Simulation summary

Na₄LiVI₈ (Cmmm) by r2SCAN+U+rVV10 → mean Bader basin volume (Na) 9.8 Å³, mean Bader basin volume (Li) 4.5 Å³, mean Bader basin volume (V) 12.0 Å³, mean Bader basin volume (I) 52.4 Å³
Pd₅PtAu₂ (Pbam) by r2SCAN → states at the Fermi level 1.14 per eV per atom
CrRh₂Pd (P4/mmm) by r2SCAN → permittivity at 633 nm (ε1) -19, permittivity at 633 nm (ε2) 29
AgZrTeO6 (C2/c) by r2SCAN → electron density of states mass 3.7 m_e, effective density of conduction states at 300 K 1.8e+20 per cm³, distance to the next conduction band of its spin 0.04 eV, hole mass 2.7 m_e, hole density of states mass 4.3 m_e, effective density of valence states at 300 K 2.3e+20 per cm³
Ca₂Rh₃IrSi₄ (P4̄m2) by r2SCAN → interband ε2 (0.5 eV) 67, interband ε2 (0.75 eV) 49, interband ε2 (1 eV) 38, interband ε2 (1.25 eV) 35, interband ε2 (1.5 eV) 20, interband ε2 (2 eV) 13
YBO2Te (Cmc21) by r2SCAN → shear modulus 18.3 GPa, Young's modulus 48.2 GPa, Poisson ratio 0.32, density 4.05 g/cm³, hydrostatic bulk modulus 39.5 GPa, universal anisotropy index 18
SrRh₂(SeO₃)₄ (P2/m) by r2SCAN → nearest neighbours (Se–O) 1.69 Å, nearest neighbours (Rh–O) 2.03 Å, nearest neighbours (Sr–O) 2.59 Å
Cs₂Sr(SeO₃)₂ (R3̄m) by HSE06 → calculated least direct gap 5.85 eV, calculated band gap with spin-orbit coupling 5.74 eV
TaRhPt₃ (C2/c) by r2SCAN → nearest neighbours (Pt–Pt) 2.73 Å, nearest neighbours (Ta–Rh) 2.75 Å
Sc₂GaTe (Cmcm) by r2SCAN → field gradient Vzz (Ga) 3.14 ×10²¹ V/m², field gradient's asymmetry (Ga) 0.69, quadrupole coupling size (Ga) 13.0 MHz, highest NQR line (Ga) 6.98 MHz, field gradient Vzz (Te) 1.73 ×10²¹ V/m², field gradient's asymmetry (Te) 0.86
Ni₂MnSi (Fm3̄m) by r2SCAN → magnetisation 1.10 T, spin polarisation at Fermi level -23 %
Zr₄InSnC₂ (P6̄m2) by r2SCAN → field gradient Vzz (C) 0.12 ×10²¹ V/m², field gradient's asymmetry (C) 0.00
Mg₂Pd₂Zn (Immm) by r2SCAN → permittivity at 633 nm (ε1) -6.4, permittivity at 633 nm (ε2) 8.8
Pd12PtAu3 (P4/mmm) by r2SCAN → nearest neighbours (Pd–Pd) 2.76 Å, nearest neighbours (Pd–Pt) 2.76 Å, nearest neighbours (Pd–Au) 2.80 Å
C₆H₆NO₈PrS (P1̄) by r2SCAN+rVV10 → shear modulus 19.9 GPa, Young's modulus 51.5 GPa, Poisson ratio 0.30, density 2.74 g/cm³, hydrostatic bulk modulus 38.9 GPa, universal anisotropy index 3.7
Y₄CoRh₃ (P4/mmm) by r2SCAN → log moment slope with log volume 1.95, hydrostatic bulk modulus 103 GPa